Formula  Symmetry  Method  Remark  Formation enthalpy [eV per atom]
CoPt3GeSi3  Pm  PBE  -  -0.60
Al4HfZrC5  R3m  PBEsol  -  -0.43
HfSn3S7Se  P3m1  rev-vdW-DF2  doubtful: it includes the strain energy of another functional's geometry  -0.73
AgBiBr4  R-3m  PBE+D3(BJ)  -  -0.54
RuIrSi4  R-3m  PBE  doubtful: it includes the strain energy of another functional's geometry  -0.37
Ba2TiPbO6  Amm2  TPSS  doubtful: it includes the strain energy of another functional's geometry  -2.43
beta1-K2ThF6  -  SevenNet-0 (machine-learned potential)  -  -3.60
Cd3SSe2  P-3m1  LDA  -  -0.49